| Formula | Space group | System | Functional | Remark | Result |
|---|---|---|---|---|---|
| BiNbO4 | P2/c | - | DFT (PBE) | - | lattice constant a 5.287 Å; lattice constant b 5.734 Å; lattice constant c 5.410 Å |
| auricupride (AuCu3) | - | (111) surface plane, 4.3 Å film | revPBE | doubtful: the k-mesh, or the interpolation on it, may be too coarse | density of states within about 0.2 eV of the Fermi level 0.329 states/eV per atom |